Simulation summary

With revTPSS, we obtain for As_S in a sheet of MoSSe (25% As) (remark: doubtful) a net spin magnetisation per cell of 0.274 Bohr magnetons and a largest atomic spin magnetic moment of 0.055 Bohr magnetons.
Calculations on a neutral Bi vacancy (site 3 of 3) in BiTe [P-3m1] (36-atom cell) with PBE+D3 (remark: doubtful) yield a net spin magnetisation per cell of 0.923 Bohr magnetons.
With PBE+D3(BJ), we obtain for Cl substituting for Se in W4S7Se [P3m1] (1 in 4) (remark: doubtful) a net spin magnetisation per cell of 0.104 Bohr magnetons and a largest atomic spin magnetic moment of 0.013 Bohr magnetons.
With B3LYP, we obtain for neutral V_P in cubic AlP (54-atom cell) a net spin magnetisation per cell of 1 Bohr magnetons and a largest atomic spin magnetic moment of 0.049 Bohr magnetons.
Calculations on As substituting for Se in RbCeOSe [Pmm2] (under +1.2% of biaxial strain in the (001) plane (on the ordered crystal's own axes), 12.5% As) with PBEsol yield a net spin magnetisation per cell of 6.984 Bohr magnetons and a largest atomic spin magnetic moment of 0.740 Bohr magnetons.
Calculations on neutral Se_Ga (next to 1 Ga, 1 S and 2 Se) in a sheet of Ga2SeS (36-atom cell) with PBE yield a net spin magnetisation per cell of 1 Bohr magnetons and a largest atomic spin magnetic moment of 0.229 Bohr magnetons.
Calculations on As_S (site 1 of 3) in ZnS [R3m] (1 in 12) with HSE06 (remark: doubtful) yield a net spin magnetisation per cell of 0.000 Bohr magnetons and a largest atomic spin magnetic moment of 0.000 Bohr magnetons.
Calculations on neutral V_Ga in CuAu-ordered GaAlN2 [P-4m2] (32-atom cell) with PBEsol yield a net spin magnetisation per cell of 3 Bohr magnetons and a largest atomic spin magnetic moment of 0.225 Bohr magnetons.